When gamma'-molybdenum monocarbide (P6₃/mmc, hexagonal) is calculated with revPBE, the isotropic modulus of rigidity is 136 GPa, the polycrystalline elastic modulus E is 357 GPa, the isotropic Poisson's ratio is 0.317, the C11 is 502 GPa, the C12 is 152 GPa and the C13 is 298 GPa. When MoC (hexagonal) is measured, the Poisson's ratio is 0.204. When hcp terbium (P6₃/mmc, hexagonal) is calculated with revPBE+D3, the isotropic modulus of rigidity is 25.3 GPa, the polycrystalline elastic modulus E is 62.6 GPa, the isotropic Poisson's ratio is 0.239, the C11 is 72.5 GPa, the C12 is 20.8 GPa and the C13 is 22.1 GPa. When it is measured, the shear modulus is 22.1 GPa (hcp), the Young's modulus is 56 GPa, the Poisson's ratio is 0.261 (derived from other measured elastic data), the C11 is 69.2 GPa (single crystal), the C12 is 24.98 GPa (α, close-packed hexagonal, single crystal, 300 K) and the C13 is 21.8 GPa (hexagonal, single crystal, 298 K).